Mg solute at the (101̄2)[12̄10] STGB in hcp Ru, dopant on Ru site, 2.92 dopant atoms/nm² by r²SCAN → nearest-neighbour Mg–Ru spacing (minimum) 2.62 Å, magnesium solute charge by Bader partitioning 1.61 e, additional expansion perpendicular to the boundary plane vs. the clean boundary 0.09 Å